Calculated properties

Mn solute at the Σ9 (114)[1$\bar{1}$0] STGB in bcc Mo, Mo-site substitution, solute areal density 2.37 nm⁻² by PBEsol + Landauer transport (remark: the same calculation in r2SCAN missed its lab check on pure metals' clean boundaries; what a magnetic solute adds depends strongly on the functional; the functionals differ on the solute's moment; may not be converged; its magnetic state is unsure) -> added area-specific resistance vs. the undoped boundary -0.011 fΩ m², specific resistance (resistance × area) 0.828 fΩ m², mean reflection coefficient for electrons 51.2 %, conductance per area from the Landauer formula 0.6184 ×10¹⁵ S/m²